Simulation summary

Formula & Space group & Functional & Remark & Maximum zone-center phonon frequency (no LO-TO splitting) [cm⁻¹] \\
\hline
SnInCuMg & P3m1 & HSE06 hybrid DFT & without LO-TO splitting & 215 \\
InSb3Se2Te4 & R3m & r²SCAN+D3(BJ) & without LO-TO splitting & 186 \\